First-principles data

## ordered LuAl₀.₅Ga₀.₅B₄(010) surface (Amm2, no. 38), 13.8 Å thick film
DFT-r2SCAN results
surface energy: 2.85 J/m2

## TiNbGe₄(110) surface (F222, no. 22), 4.3 Å thick film
DFT-PBEsol results
surface energy: 1.51 J/m2

## RuO2 (Pa-3), (110) surface, 3.4 Å film
DFT-PBE results
remark: doubtful: it includes the strain energy of another functional's geometry
surface energy: 1.29 J/m2

## orthorhombic Cu₂GeSe₃(100) surface, 8.1 Å thick film
DFT-r2SCAN results
remark: doubtful: it includes the strain energy of another functional's geometry
surface energy: 0.35 J/m2

## wurtzite ZnSe(101̄0) surface, 7.0 Å thick film
DFT (LDA) results
remark: doubtful: it includes the strain energy of another functional's geometry
surface energy: 0.52 J/m2
observed: ZnSe (F-43m): surface energy = 0.6 J/m² ((110) face, fracture energy, fracture experiments)

## ZrO₂(100) surface (Pca2₁, no. 29), 13.1 Å thick film
r²SCAN+rVV10 results
remark: doubtful: the cells may differ in a second way, such as a distortion that only some of them made, so their differences needn't come from the stated change
surface energy: 1.76 J/m2
observed: ZrO2 (monoclinic, P21/c): mean surface energy = 1.9 J/m² (surface enthalpy, derived from experimental data)

## C40 TaGe₂(0001) surface, 17.9 Å thick film
DFT-PBE results
remark: doubtful: it includes the strain energy of another functional's geometry
surface energy: 1.65 J/m2

## delta′-NbN(101̄0) surface, 5.2 Å thick film
DFT-PBE results
surface energy: 2.11 J/m2

## rhombohedral Al₄C₃(112̄0) surface, 8.4 Å thick film
DFT-PBEsol results
remark: doubtful: it includes the strain energy of another functional's geometry
surface energy: 1.99 J/m2

## Ta₂NbN₃(101̄0) surface (P6̄2m, no. 189), 13.3 Å thick film
PET-OMAD-S (machine-learned potential) results
surface energy: 3.14 J/m2

## CoNiSi₄(112̄0) surface (R3̄m, no. 166), 3.8 Å thick film
DFT (LDA) results
remark: doubtful: it includes the strain energy of another functional's geometry
surface energy: 1.89 J/m2

## vacancy-ordered double perovskite Rb₂SnBr₆(111) surface, 6.1 Å thick film
rSCAN results
remark: doubtful: it includes the strain energy of another functional's geometry
surface energy: 0.07 J/m2

## Zn₆SSe₅(010) surface (Cm, no. 8), 12.1 Å thick film
Stillinger-Weber (force field) results
surface energy: 0.96 J/m2

## CuAl₃(112̄0) surface (R3̄m, no. 166), 4.3 Å thick film
SevenNet-0 (machine-learned potential) results
surface energy: 0.98 J/m2

## HfZrTiN₃(010) surface (Imm2, no. 44), 9.0 Å thick film
DFT-PBE results
surface energy: 1.38 J/m2

## ZnSiN₂(112̄0) surface (R3m, no. 160), 4.6 Å thick film
vdW-DF-cx results
remark: doubtful: it includes the strain energy of another functional's geometry
surface energy: 1.85 J/m2

## TiNbC₂(110) surface (P4/mmm, no. 123), 6.6 Å thick film
SevenNet-l3i5 (machine-learned potential) results
surface energy: 1.92 J/m2

## ordered In₀.₄Ga₀.₆As(112̄0) surface (R3m, no. 160), 8.3 Å thick film
optB88-vdW results
remark: doubtful: it includes the strain energy of another functional's geometry
surface energy: 0.60 J/m2

## Ti₃CN₂(101̄0) surface (P3̄m1, no. 164), 10.5 Å thick film
DFT-PBEsol results
remark: doubtful: it includes the strain energy of another functional's geometry
surface energy: 3.44 J/m2

## Zn4S3Se (P3m1), (11-20) surface, 5.7 Å film
DFT-PBEsol results
surface energy: 0.47 J/m2

## CoN(110) surface (F4̄3m, no. 216), 4.5 Å thick film
PET-OMat-S (machine-learned potential) results
surface energy: 1.21 J/m2

## CoPtSi₂(010) surface (Pmc2₁, no. 26), 11.8 Å thick film
DFT-PBEsol results
surface energy: 2.36 J/m2

## AlNbN₂(112̄0) surface (R3̄m, no. 166), 7.2 Å thick film
DFT (LDA) results
surface energy: 3.25 J/m2

## Sc2Co (I4/mcm), (101) surface, 10.5 Å film
SevenNet-l3i5 (machine-learned potential) results
surface energy: 0.83 J/m2

## TiPtSi(110) surface (F4̄3m, no. 216), 10.4 Å thick film
DFT-PBE results
surface energy: 2.07 J/m2

## CrTaO₄(100) surface (Cmmm, no. 65), 9.7 Å thick film
PET-OMat-S (machine-learned potential) results
surface energy: 2.00 J/m2

## NiPt(112̄0) surface (R3̄m, no. 166), 9.4 Å thick film
DFT-PBE results
remark: doubtful: it includes the strain energy of another functional's geometry
surface energy: 2.24 J/m2

## ordered AlP₀.₅As₀.₅(112̄0) surface (P3m1, no. 156), 3.9 Å thick film
PBE+D4 results
remark: doubtful: it includes the strain energy of another functional's geometry
surface energy: 0.86 J/m2

## CsAgF₃(100) surface (I4/mcm, no. 140), 6.3 Å thick film
DFT-r2SCAN results
surface energy: 0.33 J/m2

## hexagonal WSi₂(0001) surface, 8.8 Å thick film
DFT-PBEsol results
surface energy: 2.21 J/m2

## YAl₄N₅(100) surface (C2/m, no. 12), 4.3 Å thick film
PET-OMat-S (machine-learned potential) results
surface energy: 2.85 J/m2

## beta-Ga2O3 (C2/m), (100) surface, 11.9 Å film
DFT-PBEsol results
surface energy: 0.59 J/m2